Simulation summary

monoclinic double perovskite Sr₂HoNbO₆ (at a temperature of 600 K) was studied in r²SCAN, where its frequency below which heat is carried (50%) equals 60 cm-1 and its frequency below which heat is carried (90%) equals 216 cm-1.